DFT results

Compound & Symmetry & Method & Remark & Energy of mixing from Zn2As2O7 and Cd2As2O7 in the P-1 structure [meV/atom] \\
\hline
CdZnAs$_{2}$O$_{7}$ & P1, triclinic & MACE-MPA-0 (machine-learned potential) & doubtful: the cell and its end members may not have kept one structure & 0.003 \\